First-principles data

[DFT-PBEsol] Zr2Co in I4/mcm, Hf replacing Zr (Hf(Zr)), 1/16 substitution: substitutional energy = -0.03 eV
[SevenNet-0 (machine-learned potential)] MnCoPd3Ni3 in P4mm, Ti replacing Mn (Ti(Mn)), 1/4 substitution: substitutional energy = -2.32 eV
[DFT-r2SCAN] CuAl2-type iron distannide, Rh replacing Fe (Rh(Fe)), 1/8 substitution (remark: not the ground state): substitutional energy = -1.36 eV
[DFT (LDA)] Cd4Al6O12Te in I-43m, Pb replacing Al (Pb(Al)), 1/12 substitution (remark: doubtful: it includes the strain energy of another functional's geometry): substitutional energy = 7.17 eV
[SCAN+rVV10] H4CrO2Cl2 in C2/m, S replacing O (S(O)), 1/6 substitution (remark: not the ground state; doubtful: it includes the strain energy of another functional's geometry): substitutional energy = 3.36 eV
[rVV10] C15 ZrMo2, Nb replacing Zr (Nb(Zr)), 1/8 substitution (remark: doubtful: it includes the strain energy of another functional's geometry): substitutional energy = 0.60 eV
[N12] Ti3S in Cmcm, Cl substituting for S, 1 in 6: substitutional energy = 2.49 eV
[MACE-MPA-0 (machine-learned potential)] ZrRhNiIn in F-43m, Ag replacing In (Ag(In)), 1/8 substitution: substitutional energy = 0.84 eV
[PET-OMat-S (machine-learned potential)] Mg3RhPd2Ga3 in P-62m, Sn substituting for Mg, 1 in 9: substitutional energy = 0.50 eV
[r²SCAN+rVV10] RhIn5 in I4/mcm, Pb replacing In (Pb(In)) (10-fold site), 1/20 substitution: substitutional energy = 0.58 eV
[PET-OMat-S (machine-learned potential)] Au2Ag in Fddd, Cd replacing Ag (Cd(Ag)), 1/8 substitution: substitutional energy = -0.33 eV
[r²SCAN+D3(BJ)+SOC] rock salt indium arsenide in Fm-3m, Ge replacing As (Ge(As)), 1/16 substitution: substitutional energy = 0.83 eV